Q: What does r²SCAN+SOC give for orthorhombic Pd2Cd5Au (Cmmm)?
A: The enthalpy of formation is -0.3 eV per atom.

Q: What does DFT (LDA) give for cubic VIr7 (Fm-3m)?
A: The enthalpy of formation is -0.2 eV per atom.

Task: estimate the DFT-PBEsol result for cubic PtGeTe (P213).
Answer: enthalpy of formation -0.5 eV per atom

Task: estimate the SOGGA result for ScAuS2 (P3m1) (remark: doubtful: it includes the strain energy of another functional's geometry).
Answer: enthalpy of formation -1.0 eV per atom

Task: estimate the DFT-PBEsol result for orthorhombic BaY (Pmmn).
Answer: enthalpy of formation 0.2 eV per atom

Task: estimate the DFT-PBEsol result for cubic VFeCoGa (F-43m).
Answer: enthalpy of formation -0.3 eV per atom

Task: estimate the DFT-r2SCAN result for rhombohedral Li4CdN2 (R-3m) (remark: doubtful).
Answer: enthalpy of formation -0.4 eV per atom

Task: estimate the rev-vdW-DF2 result for rhombohedral LiCNS (R3m).
Answer: enthalpy of formation -0.4 eV per atom

Q: What does DFT-r2SCAN give for cubic HfZr3C (Pm-3m)?
A: The enthalpy of formation is -0.3 eV per atom.

Task: estimate the DFT-PBEsol result for Ti2NiSi2 (P4/mbm).
Answer: enthalpy of formation -0.8 eV per atom

Q: What does SevenNet-0 (machine-learned potential) give for tetragonal SrBaSi (P42/mmc)?
A: The enthalpy of formation is -0.4 eV per atom.

Task: estimate the rev-vdW-DF2 result for monoclinic Pb3S2I2 (C2/m).
Answer: enthalpy of formation -0.8 eV per atom